HLE16 predicts that a B dopant on a P site (B_P) in wurtzite-derived Mg₂PN₃ (1 in 6) has a total magnetic moment per cell of 2 μ_B and a highest spin magnetic moment among all atomic sites of 0.608 μ_B. HSE06 predicts that F3 Ga1 H3 N1 (C2) has a calculated largest gap near E_F of 7.559 eV and a calculated gap between the highest occupied and lowest unoccupied levels of 7.559 eV. r2SCAN gives an Ag dopant on an Au site (Ag_Au) (next to 10 Au and 2 Ni) in Au7 Ni1 (Fm3̄m) (1 in 28) (remark: doubtful) a DOS within ~0.4 eV of E_F of 0.464 states/eV per atom. r2SCAN gives a Cu3 Ir1(101̄0) slab (P6₃/mmc) (9.0 Å film) a DOS within ~0.2 eV of E_F of 0.896 states/eV per atom. BEEF-vdW gives S7 Sn2 Te1 W2 (P1) (remark: doubtful: it includes the strain energy of another functional's geometry) a ΔE_mix vs. Cm WSnTe₄ and Cm WSnS₄ of -7.995 meV/atom. PET-OMat-S (machine-learned potential) predicts that a Si dopant on a Ga site (Si_Ga) (site 2 of 3) in Ag1 Ga4 Ge3 Sr2 (C222) (1 in 12) has a ΔE_sub of 0.7 eV. PBEsol predicts that O2 Ti1 (P6₂22) (remark: doubtful) has an orientationally averaged effective hole mass (harmonic average) of 1.679 m0. In the lab, O2 Ti1 (anatase, I41/amd) shows a hole mass of 0.8 m_e (298 K). r²SCAN+SOC predicts that a Mg dopant on a Hf site (Mg_Hf) in Ge1 Hf2 (I4/mcm) (1 in 16) has a DOS within ~0.4 eV of E_F of 0.502 states/eV per atom. r²SCAN+SOC gives an As dopant on a P site (As_P) in Co2 P2 Ta1 (P3̄m1) (1 in 12) (remark: doubtful: it includes the strain energy of another functional's geometry) a ΔE_sub of 1.3 eV. AM05 predicts that O3 Ti1 V1 (R3c) (remark: not the ground state; doubtful: it includes the strain energy of another functional's geometry) has a heat of formation of -2.7 eV/atom. PBEsol predicts that a Hf3 Mn1 Zr2(100) slab (Cmmm) (9.7 Å film) has a surface energy of 1.7 J m⁻². AM05 gives a neutral vacancy on the Sn sublattice (V_Sn) in As3 Cd2 Sb1 Sn2 (C2) (32-atom cell, from the pure elements) (remark: doubtful: it includes the strain energy of another functional's geometry) a formation enthalpy of 1.2 eV.